DFT results

At the GGA-PBEsol level, eriochalcite (CuCl2·2H2O) shows a maximum hopping amplitude t_max of the frontier d bands of 0.045 eV, an on-site energy spread within the frontier d manifold of 0.00 eV, a bandwidth W of the frontier d band of 0.33 eV and a dimensionality of the strong-hopping network of 1.
According to r²SCAN, CuWO3F2 (P21/m) has a maximum hopping amplitude t_max of the frontier d bands of 0.043 eV, an on-site energy spread within the frontier d manifold of 0.00 eV, a bandwidth W of the frontier d band of 0.55 eV and a dimensionality of the strong-hopping network of 3.
At the GGA-PBEsol level, SrCu(SeO3)2 (C2/c) shows a maximum hopping amplitude t_max of the frontier d bands of 0.088 eV, an on-site energy spread within the frontier d manifold of 0.00 eV, a bandwidth W of the frontier d band of 0.38 eV and a dimensionality of the strong-hopping network of 1.
According to r²SCAN, VBr3 (P-1) has a maximum hopping amplitude t_max of the frontier d bands of 0.126 eV, an on-site energy spread within the frontier d manifold of 0.09 eV, a W (frontier d-orbital bandwidth) of 0.73 eV and a dimensionality of the strong-hopping network of 2.
At the r²SCAN level, CuZnO2 (P42/mmc) shows a maximum hopping amplitude t_max of the frontier d bands of 0.160 eV, an on-site energy spread within the frontier d manifold of 0.00 eV, a bandwidth W of the frontier d band of 1.26 eV and a dimensionality of the strong-hopping network of 1.